SOGGA gives a neutral titanium antisite on the gallium site in Ga2Ti5C3 (R-3m, #166) (40-atom supercell, referenced to the pure elements) (remark: doubtful: it includes the strain energy of another functional's geometry) a defect formation enthalpy ΔHf of 1.58 eV. PBEsol predicts that a (110) film of Al3AuRu2 (approximately 11 Å thick, indexed in the unit cell of the ordered structure) has a unit-cell edge length a of 4.341 Å, a unit cell dimension b of 8.865 Å, an average distance from each atom to its closest neighbor of 2.539 Å and a thickness d from the bottommost to the topmost atom of 8.921 Å. HSE06 predicts that tellurium substituting for phosphorus (site 1 of 2) in BaGe7P12 (R-3, #148) (on 1 of 24 sublattice sites) (remark: doubtful: it includes the strain energy of another functional's geometry) has a substitutional energy of 1.62 eV. SevenNet-l3i5 (machine-learned potential) gives Sr4CaCdPNBi2 (P4mm, #99) an enthalpy of formation of -0.80 eV per atom. PBEsol predicts that BiLiNa2O4 (Fmmm, #69) (remark: doubtful: it relaxed to a cell whose proportions differ from the given one's by over 8%) has a calculated bandgap energy of 0.83 eV. HSE06 predicts that Zn substituting for Pt in YPtPdIn (F-43m) (1 in 8) has a density of states within about 0.4 eV of the Fermi energy of 0.389 states/eV per atom. BEEF-vdW predicts that VTi2Hf3N6 (P3m1, #156) has a density of states within about 0.4 eV of the Fermi energy of 0.464 states/eV per atom. SevenNet-l3i5 (machine-learned potential) gives tin substituting for indium in In2Pt8P (Cmmm, #65) (on 1 of 6 sublattice sites) a substitutional energy of 0.05 eV. r²SCAN predicts that Ge5Si3C2 (010) (Imm2, #44) (film thickness 7.3 Å) has a density of states within about 0.2 eV of the Fermi energy of 0.180 states/eV per atom. MS0 predicts that a neutral vacant aluminum site in Al3CuLa3Si2 (P31m, #157) (27 atoms per supercell) has a density of states within about 0.4 eV of the Fermi energy of 0.430 states/eV per atom. PBEsol gives Hf3GaO (Cmcm) a volume of 15.9 Å^3/atom. HSE06 gives CdCa2O3 (Immm, #71) a calculated lowest direct bandgap of 4.111 eV. r²SCAN predicts that NiTaSrAs2 (F222, #22) has a density of states within about 0.4 eV of the Fermi energy of 0.643 states/eV per atom, an arithmetic mean of the Voigt and Reuss shear moduli of 27.38 GPa, a modulus of elasticity (Hill average) of 73.63 GPa, a ν_VRH of 0.345, a longitudinal acoustic velocity (polycrystalline average) of 3.884 km/s and an aggregate shear-wave velocity VS of 1.891 km/s. r²SCAN predicts that GeSi6 (R-3m, #166) has a calculated widest DOS gap near the Fermi level EF of 0.726 eV and a calculated energy of the lowest unoccupied state relative to the highest occupied state of 0.726 eV. HSE06 predicts that the (11-20) surface of CaAuAs (P-6m2) (15.2 Å film) has a density of states within about 0.2 eV of the Fermi energy of 0.170 states/eV per atom. PBEsol+DMFT predicts that boron substituting for carbon (site 1 of 8) in NbZr3Si4C8 (Pm, #6) (on 1 of 16 sublattice sites) has a largest lasting magnetic moment of any d shell in the paramagnetic regime of 0.057 Bohr magnetons and a largest instantaneous d-shell magnetic moment of 1.627 Bohr magnetons.